KGaSnSeS3 (P1) | r2SCAN | electron effective mass m* 0.47 m0
CaAuAgSi₂ (F222, no. 22) | r2SCAN | volume 19 Å³ per atom
Li₂GeN₂ (I4/mmm, no. 139) | PET-OMat-S (machine-learned potential) (remark: without LO-TO splitting) | top zone-centre optical mode 919 cm-1
Nb5VC6 (P-3m1) | PET-OMat-S (machine-learned potential) | volume 11 Å³ per atom
Mg2HgN2 (I4/mmm) | r2SCAN-L | volume 13 Å³ per atom
AlSnS2 (I4/mcm) | HSE06 | calculated band gap Eg 0.0 eV
Hf₂Ti₂P (P-3m1, no. 164) | MACE-MPA-0 (machine-learned potential) | wavenumber of the lowest-lying optical phonon at the Brillouin zone centre (negative if imaginary) 83.28 cm-1
ordered Zr₀.₅Hf₀.₅Ir₃ (P4/mmm, no. 123) | WC | calculated band gap Eg 0.0 eV
Zn₄SSeTe₂ (P3m1, no. 156) | PBEsol | volume 24 Å³ per atom
Ta4Nb7Mo (I4/mmm) | PBEsol | density of states N(E) averaged over approximately EF ± 0.4 eV 1.263 states/eV per atom | highest phonon frequency at q = 0 for the cell used in the calculation 219.8 cm-1 | formation energy referenced to the P4/mmm phases of TaMo₂ and TaNb₂ 0.283 meV per atom
Rb2SCl6 (Fm-3m) | PBEsol | static dielectric constant ε0 8
HfZrMg10 (C2/m) | HSE06 | volume 22 Å³ per atom
LuAlTa2O8 (P2/m) | MACE-MPA-0 (machine-learned potential) | ΔHf -3.2 eV per atom
Al2CrN3 (C2/m), on the lattice of Sc2CrN3 | r2SCAN | highest phonon frequency at q = 0 for the cell used in the calculation 596.1 cm-1 | largest local magnetic moment (spin contribution) 2.751 μ_B
Mn₃Co₄Zn (R-3m, no. 166) | PBEsol | wavenumber of the lowest-lying optical phonon at the Brillouin zone centre (negative if imaginary) 146.2 cm-1
LiLa₂AuO₂Te₂ (P-4m2, no. 115) | r2SCAN+D4 | ΔHf -2.3 eV per atom